DFT results

We ran GGA-PBEsol on LiS8 (lithium sulfide) [C2] and found that its E_form is -0.13 eV/atom.

When AuTi2As3 [P-4m2] is calculated with OFR2, the E_form is -0.56 eV/atom.

When Sr3Lu2O5Te [P4/mmm] is calculated with HSE, the E_form is -2.99 eV/atom.

We ran LDA on TiNb2N [P4/nmm] and found that its E_form is -0.99 eV/atom.

When Al2Ga2NAs3 [Cm] is calculated with PET-OMAD-S (machine-learned potential), the E_form is -0.34 eV/atom.

We ran r²SCAN on Zr2NS [P6_3/mmc] and found that its E_form is -1.84 eV/atom.

We ran rVV10 on AsP3Te6 [Pm] and found that its E_form is 0.13 eV/atom.

When Mg2Zn3SSe4 [Cm] is calculated with MACE-MPA-0 (machine-learned potential), the E_form is -0.95 eV/atom.

When Cd4PbS3Te2 [R3m] is calculated with rev-vdW-DF2 (remark: doubtful: it includes the strain energy of another functional's geometry), the E_form is -0.46 eV/atom.

When Ba4ZnCuO6 (barium zinc copper oxide) [C2/m] is calculated with optB86b-vdW (remark: doubtful: it includes the strain energy of another functional's geometry), the E_form is -2.28 eV/atom.

We ran GGA-PBEsol on intermetallic CaMgSc4In6 [C2/m] and found that its E_form is -0.39 eV/atom.

We ran SevenNet-l3i5+D3(BJ) (machine-learned potential) on LaFClI [R3m] and found that its E_form is -2.91 eV/atom.

When Al2In2NAsSb2 [Fmm2] is calculated with r²SCAN, the E_form is -0.26 eV/atom.

When InBN2 [P-4m2] is calculated with SevenNet-l3i5+D3(BJ) (machine-learned potential), the E_form is -0.08 eV/atom.

When KNa3N4Cl2 [Cm] is calculated with HSE, the E_form is -0.67 eV/atom.

When Ca2Zn3Se5 [R3m] is calculated with LDA, the E_form is -1.01 eV/atom.